First-principles data

| compound | space group | case | theory | remark | result |
|---|---|---|---|---|---|
| LaVO<sub>3</sub> | No. 167 | Zr<sub>La</sub>, 1 in 6 | DFT-HSE06 | not the ground state; doubtful: the cell isn't fully relaxed | D(E) averaged from about 0.4 eV below to about 0.4 eV above E<sub>F</sub> 0.002 states/eV per atom; net magnetic moment of the simulation cell (spin only) 13 μ_B; max. atomic spin moment m<sub>s</sub> 2.240 μ_B |
| Hf<sub>2</sub>CoCu<sub>3</sub>Al<sub>2</sub> | No. 156 | Al<sub>i</sub><sup>0</sup>, 32-atom cell | DFT-r2SCAN | - | D(E) averaged from about 0.4 eV below to about 0.4 eV above E<sub>F</sub> 0.399 states/eV per atom |